First-principles data

Within r2SCAN+rVV10, a neutral Se-site vacancy (site 2 of 2) in Cd7S4Se2Te (space group R3m) (pure-element reservoirs, 42-atom supercell) (remark: doubtful: it includes the strain energy of another functional's geometry) is found to have a ΔEf of 3.18 eV.